First-principles data

Calculations on a regular Ge-Ge bond with added H and OH near the interface of GeO2 on Ge(001) (1.1 Å from interface 1 on the Ge side) with hybrid DFT (HSE06) (remark: one site in one model; shallow levels aren't counted; a lower structure may be missing) yield a stable charge state throughout the Ge band gap of 0.00 e.

Calculations on H interstitial near the Al2O3–Ge(001) interface (0.5 Å into the amorphous Al2O3 from interface 2, the lower (001) face of Ge against Al2O3, bonded to 1 O at charge +1, bonded to 1 O at charge -1) with DFT (r2SCAN) (remark: one site in one model; shallow levels aren't counted) yield a stable charge state throughout the Ge band gap of 1 e.